First-principles data

crystal & space group & case & theory & remark & result \\
\hline
VNiSi & F-43m & - & r²SCAN & - & density of electronic states g(E) within roughly 0.2 eV on either side of the Fermi level 1.111 states/eV per atom; spin polarization near E$_{F}$ 96.13 %; highest spin magnetic moment among all atomic sites 0.954 μB \\
Pd$_{3}$Sn & P$\bar{6}$m2, no. 187 & (0001) biaxial strain, ε = +1.2% & revTPSS & doubtful & density of electronic states g(E) within roughly 0.2 eV on either side of the Fermi level 0.681 states/eV per atom \\
ordered Ta$_{0.5}$Nb$_{0.5}$S$_{4}$ & P422, no. 89 & under +3.6% shear between [100] and [001] & TPSS & - & density of electronic states g(E) within roughly 0.2 eV on either side of the Fermi level 0.250 states/eV per atom; ΔE vs. the undeformed cell 3.202 meV atom⁻¹; shearing stress 1.515 GPa \\
NbC & P$\bar{6}$m2, no. 187 & with the lattice vectors of WC & GGA-PBE & - & density of electronic states g(E) within roughly 0.2 eV on either side of the Fermi level 0.671 states/eV per atom; average electron speed at the Fermi level 4.354 10⁵ m/s \\
NbMoO$_{5}$ & I4mm, no. 107 & external pressure of 5 GPa & GGA-PBEsol & - & density of electronic states g(E) within roughly 0.2 eV on either side of the Fermi level 0.268 states/eV per atom \\
Al$_{2}$Se$_{2}$Te & - & two-dimensional structure & revPBE & - & density of electronic states g(E) within roughly 0.2 eV on either side of the Fermi level 0.208 states/eV per atom \\
ZrNi$_{4}$Sn & F$\bar{4}$3m, no. 216 & - & GGA-PBEsol & - & density of electronic states g(E) within roughly 0.2 eV on either side of the Fermi level 0.956 states/eV per atom \\
Ga$_{2}$AsCl & Pmn2$_{1}$, no. 31 & under +3.38% shear between [001] and [010] & GGA-PBEsol & - & density of electronic states g(E) within roughly 0.2 eV on either side of the Fermi level 0.056 states/eV per atom; ΔE vs. the undeformed cell 2.147 meV atom⁻¹; shearing stress 0.956 GPa \\
NaCl-type LaAs & - & external pressure of 2 GPa & r²SCAN & doubtful & density of electronic states g(E) within roughly 0.2 eV on either side of the Fermi level 0.042 states/eV per atom \\
HfTi4N5 & Immm & at 4 GPa & RPBE & - & density of electronic states g(E) within roughly 0.2 eV on either side of the Fermi level 0.406 states/eV per atom \\
SrAg$_{2}$Si$_{2}$ & I4/mmm, no. 139 & - & PBE+D3 & - & density of electronic states g(E) within roughly 0.2 eV on either side of the Fermi level 0.285 states/eV per atom \\
WRh$_{3}$ & P6$_{3}$/mmc, no. 194 & - & r²SCAN & - & density of electronic states g(E) within roughly 0.2 eV on either side of the Fermi level 0.745 states/eV per atom \\